- clean Cu(111) compared with amorphous SiO$_2$ with an OH density of 4.1 nm⁻², initial uptake of tetrakis(dimethylamido)zirconium after the inhibitor (dimethylamino)trimethylsilane (100 Pa; a full layer wherever it stays), precursor partial pressure 10 Pa: transition-state theory on rev-vdW-DF2//r²SCAN+rVV10 (no better than guessing on published processes) (remark: this method missed its lab check on sticking probabilities; first steps on ideal surfaces, not a film's selectivity; one patch of a glass that a learned potential made; the slab has a lower form; this approach missed its lab check on selectivity; uptake on Cu(111) may be too high; uptake on SiO2 may be too high) log10 of the uptake rate ratio of Cu(111) to SiO$_2$ at 150 °C 22.8, log10 of the uptake rate ratio of Cu(111) to SiO$_2$ at 250 °C 19.4